Ag2CoGeO4 [Pc] was studied in PBE+U, where its magnetic moment equals 0.00 μB/atom.
CrNbO4 (chromium niobate) [I41md] was studied in PBE+U, where its magnetic moment equals 0.50 μB/atom.
A sheet of VSSe was studied in DFT-PBE, where its magnetic moment equals 0.33 μB/atom.
Within DFT-PBEsol, Ti2NbVO8 [Cmm2] is found to have a magnetic moment of 0.16 μB/atom.
Within DFT-PBE, Zr3Ti2NiSb3 [P63/mcm] is found to have a magnetic moment of 0.00 μB/atom.
An isolated sheet of VPt2Se6 was studied in DFT-PBE, where its magnetic moment equals 0.11 μB/atom.
Within rSCAN, Fe2InO4 [R-3m] (spins ferromagnetic) is found to have a magnetic moment of 1.29 μB/atom.
Within DFT-PBE, La2MnSiO6 [P4/mmm] is found to have a magnetic moment of 0.33 μB/atom.
Within DFT (r2SCAN), Fe5Ga3Al2 [C2/m] is found to have a magnetic moment of 1.20 μB/atom.
Pd2Co3 [I4/mmm] was studied in DFT (r2SCAN), where its magnetic moment equals 1.27 μB/atom.
W7Co [Cmmm] was studied in DFT-PBEsol, where its magnetic moment equals 0.21 μB/atom.
Within DFT-PBE, Fe3SnGe [R3m] (ε_biax = -1.5% in the (0001) plane) is found to have a magnetic moment of 1.17 μB/atom.
Within r2SCAN+rVV10, LaYFe2O6 [P4/mmm] is found to have a magnetic moment of 0.76 μB/atom.
Within DFT-PBEsol, RuV2NbO8 [Cmmm] is found to have a magnetic moment of 0.04 μB/atom.
Within DFT (LDA), Pd2CoNiO4 [P2/m] is found to have a magnetic moment of 0.06 μB/atom.
Fe3Co2Pt [P4/mmm] (-2.25% biaxial strain in the (001) plane, other dimensions held) was studied in DFT-PBEsol, where its magnetic moment equals 1.86 μB/atom.